Calculated properties

Q: What does GGA-PBE give for a neutral vacancy on the Cr sublattice in C15 NbCr2 (cell size N_atoms = 24) (remark: doubtful)?
A: The near-Fermi-level density of states (DOS, window half-width ≈ 0.4 eV) is 1.051 states/eV per atom.

Q: What does PW91 give for fcc Au?
A: The near-Fermi-level density of states (DOS, window half-width ≈ 0.4 eV) is 0.316 states/eV per atom.